Computed values

compound & symmetry & system & method & remark & result \\
\hline
CuNiLaSi$_{2}$ & - & (100)-oriented film, film thickness ~8 Å, plane indexed on the ordered lattice, Zn replacing the outermost Cu atoms & PBEsol+DMFT & - & computed bandgap 0.00 eV \\
Cu$_2$CoRhAl$_7$ & C2 & - & PET-OMat-S (machine-learned potential) & - & G$_{VRH}$ 56.89 GPa; E$_{VRH}$ 146.6 GPa; max. Γ phonon freq. (computed cell) 400.1 1/cm; E$_{mix}$ (ref. Cu$_{2}$Co$_{2}$Al$_{7}$ and Cu$_{2}$Rh$_{2}$Al$_{7}$, both C2/m) 4.027 meV/atom; ν (Hill average) 0.288; v$_{L}$ (polycrystal) 6.119 km s⁻¹ \\
fluorite-type Sn$_{2}$Pt & Fm-3m, no. 225 & - & TASK & - & near-Fermi-level density of states (DOS, window half-width ≈ 0.4 eV) 0.283 states/eV per atom \\
WUN$_{4}$ & P4/mmm, no. 123 & - & SCAN & doubtful: it includes the strain energy of another functional's geometry & E$_{mix}$ (ref. UN$_{2}$ and WN$_{2}$, both Fm-3m) 80.65 meV/atom \\
(11-20) ZrScP$_{2}$ surface & R-3m, no. 166 & 9.2 Å slab & OFR2 & - & near-Fermi-level density of states (DOS, window half-width ≈ 0.2 eV) 0.344 states/eV per atom \\
Ti2NbPd & P4/mmm & (110) surface, 11.2 Å film & DFT-PBEsol & - & computed bandgap 0.00 eV \\
La6CO5 & C2/m & neutral O vacancy (site 1 of 3), 36-atom cell, from the pure elements & DFT-r2SCAN & - & E$_{f}$ 6.79 eV \\
InTeS & Cmcm, no. 63 & - & DFT (LDA) & - & V/N 25.3 Å^3/atom \\
AgPd$_{2}$Sb & Fm-3m, no. 225 & - & DFT (LDA) & - & near-Fermi-level density of states (DOS, window half-width ≈ 0.2 eV) 0.397 states/eV per atom; ⟨v$_{F}$⟩ 7.399 10⁵ m/s \\
(010) Fe$_{2}$YLaCGe$_{2}$ surface & Cm, no. 8 & 10.0 Å slab & DFT-PBEsol & - & net magnetic moment μ 0.13 μB/atom \\
(100) ScSr$_{2}$O$_{3}$Cl surface & P4/nmm, no. 129 & 8.1 Å slab & DFT-HSE06 & - & computed smallest valence-to-conduction band gap at the same k-point 4.720 eV \\
(100) In$_{3}$Zn$_{2}$ surface & P4/mbm, no. 127 & 7.2 Å slab & DFT (LDA) & - & near-Fermi-level density of states (DOS, window half-width ≈ 0.2 eV) 0.363 states/eV per atom \\
CuAuPdY$_{3}$Mg$_{3}$ & P3, no. 143 & - & AM05 & - & near-Fermi-level density of states (DOS, window half-width ≈ 0.4 eV) 0.766 states/eV per atom \\
SrSiAs$_{2}$O$_{8}$ & C2/m, no. 12 & - & r²SCAN+D4 & doubtful & hole effective mass (harmonic mean over directions) 1.996 m0 \\
(010) TlRb$_{2}$Br$_{3}$ surface & Immm, no. 71 & 10.1 Å slab & DFT-HSE06 & - & mean distance to the closest neighbouring atom 3.395 Å; distance between the top and bottom atomic planes of the slab 6.851 Å; min. internuclear distance 3.307 Å \\
purple plague (Al$_{2}$Au) & - & (311) surface, 16.3 Å slab & DFT-r2SCAN & - & work function Φ 4.66 eV \\